| crystal | space group | system | method | remark | result |
|---|---|---|---|---|---|
| La₄Sc₂O₉ | Cm, #8 | - | r²SCAN | - | volume 16.1 Å³/atom |
| Mg₃Zn₂O₅ | R-3m, #166 | -0.8% equibiaxial strain in (0001) | LDA | - | computed band gap 3.02 eV |
| KLi₂As | R3m, #160 | - | LDA | - | volume 23.9 Å³/atom |
| TaOBr2I | C2/m | - | SevenNet-l3i5+D3(BJ) (machine-learned potential) | - | shear modulus (Hill average) 10.74 GPa; Young's modulus (Hill average) 27.86 GPa; highest zone-centre vibration of the computed cell 404.7 cm⁻¹; Poisson's ratio (Hill average) 0.298 |
| Li2CdSiSe4 | I-4 | -2.4% uniaxial strain along [100] | r²SCAN | - | volume 24.1 Å³/atom |
| HfTa2NbC4 | P4/mmm | - | GGA-PBEsol | - | density of states within about 0.2 eV of the Fermi level 0.315 states/eV per atom; shear modulus (Hill average) 216.7 GPa; Young's modulus (Hill average) 528.0 GPa; elastic constant C11 577.9 GPa; elastic constant C12 224.4 GPa; elastic constant C13 129.0 GPa |
| Ca2Zn3Se4Te | R3m | - | GGA-PBEsol | - | hole mass (harmonic mean over directions) 0.734 m_e |
| Mg3ZnSe4 | R-3m | - | BEEF-vdW | - | electron effective mass 0.27 m_e |
| AgMg2GaSe4 | I-42m | - | r²SCAN | doubtful | mean lattice thermal conductivity at 300 K 2.712 W/(m K); lattice thermal conductivity across the c axis at 300 K 2.752 W/(m K); lattice thermal conductivity along the c axis at 300 K 2.631 W/(m K); mean lattice thermal conductivity at 300 K with a single isotope of each element 2.755 W/(m K) |
| ZnPI | Cmcm, #63 | - | rVV10 | - | density of states within about 0.2 eV of the Fermi level 0.189 states/eV per atom; shear modulus (Hill average) 14.73 GPa; Young's modulus (Hill average) 37.99 GPa; Poisson's ratio (Hill average) 0.289 |
| CaInGeH | P3m1, #156 | - | SevenNet-l3i5 (machine-learned potential) | doubtful: it relaxed to a cell whose proportions differ from the given one's by over 8% | volume 21.2 Å³/atom |
| TaNb₂S₆H₃ | Cm, #8 | - | HSE06+D3(BJ) | - | computed smallest direct gap 2.498 eV; hole mass (harmonic mean over directions) 1.008 m_e; shear modulus (Hill average) 51.01 GPa; Young's modulus (Hill average) 124.5 GPa; Poisson's ratio (Hill average) 0.220 |
| Zr₈Pt₂AgAu | I4/mmm, #139 | -1.6% equibiaxial strain in (100) | MACE-MPA-0 (machine-learned potential) | without LO-TO splitting | highest zone-center phonon 219 cm-1 |
| PbGe9Si2 | P3m1 | - | PET-MAD-S 1.6 (machine-learned potential) | - | lowest optical phonon at the zone centre (negative if imaginary) 27.56 cm⁻¹ |
| Sr₄SbBiO | I4mm, #107 | in the Ba₄SbBiO lattice | r²SCAN | - | lowest optical phonon at the zone centre (negative if imaginary) 42.40 cm⁻¹ |
| CoNi₃In₄ | Im-3m, #229 | - | HSE | - | formation energy -0.18 eV/atom |
| In₃GaAl₂N₆ | P3m1, #156 | -2.4% equibiaxial strain in (0001) | PET-OMAD-S (machine-learned potential) | - | volume 12.6 Å³/atom |
| dreyerite (bismuth vanadate) | - | - | r²SCAN | - | formation energy -2.12 eV/atom |
| Cs₆OPo₂ | P-3m1, #164 | - | r2SCAN+D3(BJ)-ATM | - | computed smallest direct gap 1.976 eV |
| ZnHgSe₂ | Cm, #8 | +1% uniaxial deformation along [001] | MACE-MPA-0 (machine-learned potential) | without LO-TO splitting | highest zone-center phonon 190 cm-1 |
| Cs2SeI4 | I4/mmm | - | HSE | - | elastic constant C33 11.64 GPa; elastic constant C44 3.98 GPa; Poisson's ratio (Hill average) 0.258; longitudinal speed of sound in a polycrystal 1.724 km/s; transverse speed of sound in a polycrystal 0.984 km/s; elastic Debye temperature 86.09 K |
| MgCdSeTe | R3m, #160 | at 2 GPa | PBEsol on HSE06 bands + SOC | doubtful | electron mobility at 300 K (mean over directions) 472.3 cm²/(V s); electron mobility at 300 K (in the basal plane) 462.7 cm²/(V s) |
| MnPt₅ | Cmmm, #65 | - | HSE | - | formation energy -0.43 eV/atom |
| AlBP₂ | P-4m2, #115 | +1% equibiaxial strain in (001) | GGA-PBEsol | - | computed band gap 0.58 eV |